PBE predicts that the (110) surface of W2MoSi6 (Fmmm) (5.9 Å film) (remark: doubtful: it includes the strain energy of another functional's geometry) has an E_surf of 2.53 J/m².
PBEsol predicts that perovskite magnesium metagermanate(1 0 0) surface (#62) (thickness t = 7.7 Å) has an E_surf of 1.51 J/m².